Task: estimate the HISS+SOC result for the (001) face of monoclinic SrLaAgSe3 (space group P21/m) (film 9.7 angstroms in thickness).
Answer: electron affinity 3.19 eV

Q: What does PBEsol give for the (010) face of monoclinic MgSiPAs (space group Cc) (film 8.3 angstroms in thickness)?
A: The electron affinity is 4.34 eV.

Task: estimate the r²SCAN+rVV10 result for the (110) surface of Rb2PdF3Br (space group Amm2) (3.6 Å film) (remark: doubtful: the cells may differ in a second way, such as a distortion that only some of them made, so their differences needn't come from the stated change).
Answer: electron affinity 2.90 eV

Q: What does MS-PBEl give for the (001) face of tetragonal barium orthogermanate (space group I4/mmm) (film 12.9 angstroms in thickness)?
A: The electron affinity is 0.67 eV.

Q: What does r²SCAN+rVV10 give for the (100) face of tetragonal lead diselenide (space group I4/mcm) (film 12.8 angstroms in thickness)?
A: The electron affinity is 4.68 eV.

Task: estimate the HISS+SOC result for the (100) surface of Ca2PtO4 (space group Pbam) (8.6 Å film).
Answer: electron affinity 3.68 eV

Task: estimate the SCAN+rVV10 result for the (100) face of monoclinic NaLiZnO2 (space group C2/m) (film 5.3 angstroms in thickness).
Answer: electron affinity 1.75 eV

Q: What does r2SCAN give for the (11-20) face of trigonal NaCuBrI (space group P3m1) (film 4.3 angstroms in thickness)?
A: The electron affinity is 2.11 eV.